Calculated properties

At the r2SCAN+rVV10 with HSE06 band edges level, 1L platinum ditelluride on a nickel monoaluminide (110) electrode (remark: this method failed a lab check: a barrier's change between two contacts, against spectra) shows an n-SBH of 0.855 eV and a p-SBH of -0.204 eV.
At the r2SCAN+rVV10 with HSE06 band edges level, rhombohedral RbLuS<sub>2</sub> (0001) on ε-GaSe (0001) shows a hole barrier from the film into the substrate of 1.15 eV and an electron barrier from the substrate into the film of 2.61 eV.
According to DFT-r2SCAN, Hf on ZnSe(110) has an areal energy density of the interface of -0.237 J/m².
According to r2SCAN+rVV10 with HSE06 band edges, hexagonal zinc oxide (11-20) on rhombohedral magnesium titanate (01-12) has a hole barrier from the film into the substrate of 0.666 eV and an electron barrier from the substrate into the film of -2.08 eV.
At the HSE06+SOC level, the MgSe<sub>0.5625</sub>S<sub>0.4375</sub>/Zn<sub>0.6875</sub>Hg<sub>0.3125</sub>Se heterojunction, coherently strained to (001)-oriented Zn<sub>0.1875</sub>Cd<sub>0.8125</sub>Se shows an electron barrier from the first layer into the second layer of -1.37 eV, a hole barrier from the first layer into the second layer of -1.17 eV, a calculated band gap E<sub>g</sub> of the first layer of 3.59 eV and a calculated band gap E<sub>g</sub> of the second layer of 1.06 eV.
At the r2SCAN+rVV10 level, hexagonal cadmium selenide (10-10) on top of tetragonal zirconia (101), fit 3 shows an ideal work of separation (W<sub>sep</sub>) of 0.473 J/m², a minimum interfacial distance of 2.25 Å and an interfacial dipole of 0.502 eV.
According to HSE06+SOC, In0.9375Al0.0625As0.875Sb0.125/In0.8125Al0.125Ga0.0625As0.75Sb0.25 on GaSb(001) has an electron barrier from the first layer into the second layer of 0.143 eV, a hole barrier from the first layer into the second layer of -0.0759 eV, a calculated band gap E<sub>g</sub> of the first layer of 0.250 eV and a calculated band gap E<sub>g</sub> of the second layer of 0.317 eV.
At the r2SCAN+rVV10 level, hexagonal potassium bismuthide (10-10) on top of vacancy-ordered double perovskite cesium zirconium chloride (111) shows an ideal work of separation (W<sub>sep</sub>) of 0.223 J/m², a minimum interfacial distance of 3.04 Å and an interfacial dipole of -0.841 eV.
According to r2SCAN+rVV10 with HSE06 band edges, Pm-3m VRh3(100) on I-42d MgSiAs2(001) (remark: this method failed a lab check: a barrier's change between two metals on one substrate) has an n-SBH of 0.947 eV and a p-SBH of 0.810 eV.
At the r2SCAN+rVV10 level, F-43m ZnSe(100) on Fm-3m BaO(100) shows an ideal work of separation (W<sub>sep</sub>) of 1.11 J/m², a minimum interfacial distance of 1.94 Å and an interfacial dipole of 2.61 eV.
At the r2SCAN+rVV10 level, Pm-3m NdZn(110) on I41/a SrMoO4(001) shows a minimum interfacial distance of 2.34 Å and an interfacial dipole of -0.0861 eV.
At the r2SCAN+rVV10 with HSE06 band edges level, tetragonal magnesium silicon arsenide (100) on cubic silicon (110), fit 2 shows a hole barrier from the film into the substrate of -0.541 eV and an electron barrier from the substrate into the film of 0.100 eV.
At the r2SCAN+rVV10 level, rhombohedral TiNb<sub>3</sub>O<sub>6</sub> (10-11) on top of tetragonal copper indium sulfide (110) shows an ideal work of separation (W<sub>sep</sub>) of 0.943 J/m², a minimum interfacial distance of 2.15 Å and an interfacial dipole of -1.00 eV.
According to r2SCAN+rVV10, monoclinic arsenic triselenide (010) on top of hexagonal molybdenum diselenide (0001) has an ideal work of separation (W<sub>sep</sub>) of 0.292 J/m², a minimum interfacial distance of 3.32 Å and an interfacial dipole of -0.00431 eV.
At the r2SCAN+rVV10 with HSE06 band edges level, 1L phosphorene on a scandium (10-10) electrode (remark: the sheet didn't stay whole; this method failed a lab check: a barrier's change between two contacts, against spectra) shows an n-SBH of 1.05 eV and a p-SBH of 0.464 eV.
At the r2SCAN+rVV10 level, tetragonal AlInAs<sub>2</sub> (001) [zincblende (100)] on top of tetragonal copper cadmium germanium selenide (001) shows an ideal work of separation (W<sub>sep</sub>) of 1.21 J/m², a minimum interfacial distance of 2.34 Å and an interfacial dipole of 0.309 eV.
At the r2SCAN+rVV10 level, iridium (111) deposited on tungsten trioxide (−101) shows an interface distance d<sub>int</sub> of 2.00 Å.
According to r2SCAN+rVV10, marcasite-type copper diselenide (010) on top of hexagonal molybdenum disulfide (0001) has a minimum interfacial distance of 3.22 Å and an interfacial dipole of -0.153 eV.
According to r2SCAN+rVV10 with HSE06 band edges, trigonal GST (0001) on fergusonite gadolinium niobate (010) (remark: 4f levels left out) has a hole barrier from the film into the substrate of 3.28 eV and an electron barrier from the substrate into the film of -1.58 eV.
According to r2SCAN+rVV10, P4/mmm BaNb4O6(001) on I-42m V3S(110) has an ideal work of separation (W<sub>sep</sub>) of 2.05 J/m², a minimum interfacial distance of 1.93 Å and a Φ(film) − Φ(substrate) of -0.259 eV.
According to r2SCAN+rVV10 with HSE06 band edges, Cu2WS4 on BiOBr has an electron barrier from the bottom layer into the top layer of 0.961 eV.
According to r2SCAN+rVV10, rhombohedral KErS<sub>2</sub> (10-14) on top of cubic strontium fluoride (110), fit 2 has an ideal work of separation (W<sub>sep</sub>) of 0.849 J/m², a minimum interfacial distance of 2.26 Å and an interfacial dipole of 1.72 eV.
According to r2SCAN+rVV10 with HSE06 band edges, a cubic YIr<sub>2</sub> (100) contact to tetragonal Ba<sub>4</sub>As<sub>2</sub>O (001) (remark: this method failed a lab check: a barrier's change between two metals on one substrate) has an n-SBH of -0.0116 eV and a p-SBH of 1.14 eV.
According to r2SCAN+rVV10, B20 PdGa (100) on top of ferroelectric orthorhombic zirconia (100) has a minimum interfacial distance of 1.95 Å and an interfacial dipole of 0.543 eV.